{"formula": "tetragonal CaMgZnGa₂", "sg": "I4̄m2, No. 119", "xc": "r2SCAN", "CIELAB lightness L*": 82, "CIELAB a*": -8, "b* (CIELAB color)": 8, "CIELAB chroma": 12}
{"formula": "orthorhombic Y₂Au₅Zn₅", "sg": "Pmmm, No. 47", "xc": "r2SCAN", "interband imaginary permittivity ε″ at 3 eV": 10, "interband imaginary permittivity ε″ at 5 eV": 7.6}